Q: What does rev-vdW-DF2 give for the decomposition of surface-bound MoF₄ to surface-bound MoF₃ and fluorine adatom on Mo(321)?
A: The breaking Mo-F bond distance at the TS is 2.57 Å, the magnitude of the TS imaginary frequency with the slab atoms held fixed is 109 cm^-1, the q_Bader(ads) at the TS is -1.65 e and the ΔZPE‡ (forward) is -0.02 eV.